polar orthorhombic (Pca21) Hf0.5Zr0.5O2 with N on 6.25% of the anion sites and compensating vacancies on 3.12% of the O sites, stress-free, one quasi-random Hf16Zr16O58N4 cell, single domain, axis 1 the long one and 3 along the polarization as counted from fluorite by DFT (LDA) (remark: not checked against measurements; the polar phase is strongly distorted; functionals disagree widely) -> piezoelectric constant e33 2.02 C/m²
ZrO2:Ge (Pca2₁, Ge on 6.25% of cation sites), (001) film with ε_xx = ε_yy = -2% in the film plane, one quasirandom Zr30Ge2O64 supercell, monodomain, index 1 for the long axis, index 3 for the polarization direction relative to fluorite by DFT (LDA) (remark: not checked against measurements) -> piezoelectric constant e33 -1.47 C/m², piezoelectric constant e31 -0.96 C/m², piezoelectric constant e32 -2.23 C/m², piezoelectric constant e15 -0.05 C/m², piezoelectric constant e24 1.02 C/m²
wurtzite GaN co-doped with Be (8.33% of cation sites) and Sn (8.33% of cation sites), 0 GPa, Ga40Be4Sn4N48 quasirandom supercell, single configuration, one polar domain by DFT (LDA) (remark: not checked against measurements) -> piezoelectric constant e33 0.85 C/m², piezoelectric constant e31 -0.48 C/m², piezoelectric constant e15 -0.32 C/m², piezoelectric constant e31,f of a clamped film -0.70 C/m²
wurtzite GaN co-doped with Zn (8.33% of cation sites) and Hf (8.33% of cation sites), (0001) film, 0% biaxial strain, one Ga40Zn4Hf4N48 SQS, single-domain by DFT-r2SCAN (remark: not checked against measurements) -> piezoelectric constant e33 1.11 C/m², piezoelectric constant e31 -0.47 C/m², piezoelectric constant e15 -0.26 C/m², piezoelectric constant e31,f of a clamped film -0.82 C/m²
wurtzite GaN with In on 8.33% of the cation sites, (0001) film at +1% biaxial strain, one quasi-random Ga44In4N48 cell, single domain by DFT-r2SCAN (remark: not checked against measurements) -> piezoelectric constant e33 0.90 C/m², piezoelectric constant e31 -0.33 C/m², piezoelectric constant e15 -0.24 C/m², piezoelectric constant e31,f of a clamped film -0.56 C/m²
wurtzite GaN co-doped with Mg (4.17% of cation sites) and Ta (2.08% of cation sites), 0 GPa, Ga45Mg2TaN48 quasirandom supercell, single configuration, one polar domain by DFT-PBEsol (remark: not checked against measurements) -> piezoelectric constant e33 0.82 C/m², piezoelectric constant e31 -0.43 C/m², piezoelectric constant e15 -0.29 C/m², piezoelectric constant e31,f of a clamped film -0.65 C/m²
wurtzite-structure GaN with 33.3% of its cation sites occupied by La, (0001) film, +1% biaxial strain, one Ga32La16N48 SQS, single-domain by DFT-r2SCAN (remark: not checked against measurements) -> piezoelectric constant e33 1.07 C/m², piezoelectric constant e31 -0.90 C/m², piezoelectric constant e15 -0.57 C/m², piezoelectric constant e31,f of a clamped film -1.39 C/m²
polar orthorhombic (Pca21) ZrO2 with Sn on 6.25% of the cation sites and uncompensated vacancies on 3.12% of the O sites, stress-free, one quasi-random Zr30Sn2O62 cell, single domain, axis 1 the long one and 3 along the polarization as counted from fluorite by r²SCAN+rVV10 (remark: not checked against measurements) -> piezoelectric constant e33 -1.38 C/m², piezoelectric constant e31 -1.82 C/m², piezoelectric constant e32 -2.12 C/m², piezoelectric constant e15 -0.34 C/m², piezoelectric constant e24 0.68 C/m²